Computed values

Within RPBE, H2S adsorbed on the clean Pt(111) surface (adsorbed as the whole molecule, 0.94 per square nanometre) is found to have a shortest bond from adsorbate S to surface Pt of 2.33 Å.